First-principles data

intermetallic MoAg8 (space group No. 139) | optB88-vdW (remark: doubtful: it includes the strain energy of another functional's geometry) | ΔHf: 0.31 eV per atom
Al2Ga2SnSb2Te (space group No. 5) | PBEsol+D3(BJ) | ΔHf: -0.05 eV per atom